Simulation summary

cubic La2O3 by HSE06 hybrid DFT -> calculated band gap 4.94 eV; vs experimental value: La2O3 (C-form, Ia-3): optical gap = 5.6 eV (film, onset of strong absorption, UV absorption edge)
Cu2CdGe3S8 in P-4 by HSE06 hybrid DFT -> calculated band gap 2.28 eV
CrN2Re3 in #187, nonmagnetic calculation by r2SCAN meta-GGA -> calculated band gap 0.00 eV
Cu3HgNa7P4 in #1 by DD-r2SCANH with spin-orbit coupling -> calculated band gap 1.18 eV